orthorhombic Ga3AlSbAs3 (Pmm2) by evGW@r2SCAN => calculated band gap 1.37 eV